Simulation summary

Q: What does PBEsol on r²SCAN geometries give for the (111) ISF in cubic carbon (space group Fd-3m) (n-type, carrier concentration 2×10²⁰ cm⁻³) (remark: not checked against measurements)?
A: The planar fault energy is 258 mJ/m².

Task: estimate the LDA on r²SCAN geometries result for the CTB on (111) in cubic silver (space group Fm-3m) (3% tensile strain normal to the plane, including the work done against the constant normal stress) (remark: not checked against measurements).
Answer: planar fault energy 10.9 mJ/m²